Calculated properties

At the LDA level, a substitutional Y impurity at the Mg site (site 1 of 2) in ordered Mg0.5Zn0.5O in Cm, monoclinic (1 out of 9) (remark: doubtful: it includes the strain energy of another functional's geometry) shows a substitution energy of -1.0 eV.